Simulation summary

intermetallic MnFe4Co2Ni [I4/mmm], neutral Ni-site vacancy (V_Ni), 32-atom cell; DFT (r2SCAN); average outward displacement of the defect's nearest neighbors: -0.107 angstrom; largest displacement of a host atom: 0.107 angstrom